aqueous cleavage of the Ge-Ge bond of Ge(GeH3)(OH)2-GeH3 (a cluster model of germanium) by two HF, 3 additional explicit water molecules, 1 M preassociated etchant, direct pathway without an adduct, not the lowest pathway found by PBE0-D3(BJ)/SMD//B3LYP-D4 (remark: this method missed its lab check; ωB97M-V's barriers for Ge and SiGe are far above those from measured etch rates) -> Gibbs energy barrier at 25 °C (largest rise from the reactants or any minimum reached first) 147.3 kJ/mol
Ir [Fm-3m], interstitial F, most stable site, F next to 4 Ir, F taken from HF with release of H2 by PBEsol on rescaled r2SCAN geometries (remark: not checked against measurements) -> solution energy (without zero-point energy) 7.41 eV, solution energy (with zero-point energy from r2SCAN) 7.39 eV
nitrided SiO2 on the polar faces of 4H-SiC, model's 4 Si atoms bonded to three O and one N in the amorphous SiO2 in a stack by PBEsol on HSE06 geometries (remark: atoms' shifts narrowly missed their lab check; one small model of the interface; the frozen core made Si's shifts 12% too large in test molecules; includes this model's interface dipole) -> mean initial-state Si 2p binding-energy shift (relative to the mean line inside the 4H-SiC) 0.87 eV, lowest initial-state Si 2p binding-energy shift (relative to the mean line inside the 4H-SiC) 0.67 eV, highest initial-state Si 2p binding-energy shift (relative to the mean line inside the 4H-SiC) 1.08 eV
α-cristobalite SiO2(101) slab with single (Q3) silanols at a coverage of 4.9 nm⁻², N atom (in C2H9N2Si; bonded to 2 H and N; accepting an H bond from O, donating an H bond to O) of the adsorbed product of the step O-SiMe2(NMe2)* + N2H4 → O-SiMe2(NHNH2)* + HNMe2 (earlier: SiMe2(NMe2)2 binds at O-H and loses NMe2 as HNMe2), surface coverage 0.61 nm⁻² by r2SCAN+rVV10 (remark: the product may have lower forms) -> shortest bond length N-H 1.01 Å, longest bond length N-H 1.02 Å, bond length N-N 1.43 Å, hydrogen-bond length from H to its acceptor (accepted from O) 1.72 Å, hydrogen-bond length from H to its acceptor (donated to O) 2.19 Å, height above the adsorbate-free surface's top heavy atom 1.3 Å
a-SiCN:H (39 at.% H, Si36N22C28H54), one CO molecule, most stable site in a single supercell, center 2.4 Å from the nearest unperturbed host atom, shortest guest–host distance d(C–H) = 2.45 Å by rev-vdW-DF2 on r2SCAN+rVV10 geometries (remark: not checked against measurements; the glass is a bond-switching model; for the intact gas, which may also react with the glass) -> solution energy (from the free gas, negative if bound) -0.13 eV
monoclinic Ga2O3, Bi-for-Ga substitution, charge state 0, at the Ga site coordinated by 6 O at 1.94–2.07 Å by r²SCAN -> Bader charge of Ga (mean over 2 atoms 3.3 Å from the defect's centre, the higher in value of 2 sorts there) 2.00 e, Bader charge of Ga (mean over 2 atoms 3.4 Å from the defect's centre) 1.90 e, Bader charge of O (mean over 2 atoms 3.5 Å from the defect's centre) -1.30 e, Bader charge of Ga (one atom 4.5 Å from the defect's centre) 1.99 e
a-In–Ga–Zn–O with cation ratio In:Ga:Zn = 2:1:2, Zn atom (neighbours O at 1.91, 2.04 and 2.04 Å; H at 1.71 Å; nearest metal Zn at 2.78 Å; 1.71 Å from the defect) at an O vacancy holding two H (charge +2; as one H on metal and a hydroxyl; the missing O was bonded to 1 In, 1 Ga and 2 Zn; nearest metals Zn at 1.8 Å, Zn at 2.0 Å, Ga at 2.2 Å, In at 2.9 Å and Zn at 3.3 Å) by r²SCAN (remark: not checked against measurements; a learned potential made the glass; without the cell's charged background, about 0.2 eV higher per unit of positive charge; with the core hole its sign may differ) -> initial-state Zn 1s binding-energy shift (relative to its element's mean in the defect-free film) 0.79 eV, initial-state Zn 1s binding-energy shift (relative to the same atom without the defect) 0.60 eV
gas-phase conversion of SiHCl3 to SiH3SiHCl2 via silylation by SiH4 with release of HCl by PW6B95-D3(BJ)//ωB97X-D3(BJ) (remark: not checked against measurements) -> activation enthalpy at 298 K (from separated reactants, singlet path) 238.9 kJ/mol